Calculated properties

interstitial C in a stack of amorphous HfO<sub>2</sub> between TiN(001) electrodes with 5.2 extra O per nm², 8.6×10¹³ cm⁻² in the outer plane of the electrode at interface 1
functional: LAK
remark: one site in one model; includes another atom's leaving its site; includes a wider rearrangement of the stack; only its sign was checked against measurements
shift of the electron barrier (positive if the effective work function rises): -0.06 eV

O on N's site in a stack of monoclinic ZrO2(010) between TiN(001) electrodes, in the electrode's outer plane at interface 1, at a site bonded to 5 Ti, 9.2×10¹³ per cm²
functional: LAK
remark: one site in one model; the oxide holds a little charge at the Fermi level; only its sign was checked against measurements
shift of the electron barrier (positive if the effective work function rises): -0.07 eV